DFT results

AlCaN3Sn (No. 8) by HSE06 hybrid DFT → volume 14.1 Å³ per atom
Ba4In2S5Te2 (No. 127) by r²SCAN+rVV10 → magnetic moment per atom 0.00 μB/atom
Bi6Cu5O12 (001) (No. 2) by GGA-PBEsol → γ_surf 0.19 J/m2
Ba2PdSn (001) (No. 59) by r2SCAN meta-GGA → WF 1.86 eV
ZnGa6ON6 (P63), (21-30) surface by r2SCAN meta-GGA → γ_surf 1.70 J/m2
Bi23MoSe30S6 (Cm) by r²SCAN+rVV10 → compression modulus 33 GPa
TaFeIr2Al2 (P-3m1) by r2SCAN meta-GGA → magnetic moment per atom 0.00 μB/atom
C12F23Hg (No. 2), gap: HSE06, wavelength: 589, thickness: 500 by r2SCAN meta-GGA → computed Kane energy EP of the lowest direct interband transition 0.17 eV